Simulation summary

Crystal	Symmetry	Functional	Reflectance contrast between polarisations at 633 nm [points]	⟨ε2^inter⟩ (λ = 800–2500 nm)	Spectrally averaged (700–1350 nm) volume-normalised absorption of a small nanosphere in water [μm² per μm³]	Spectrally averaged (400–700 nm) volume-normalised absorption of a small nanosphere in water [μm² per μm³]
Bi1 O4 Sr2	Pbam	r2SCAN	5	0.0	1.48	5.4
Rb3O	P63/mcm	r2SCAN	4	1.68	23.4	14.8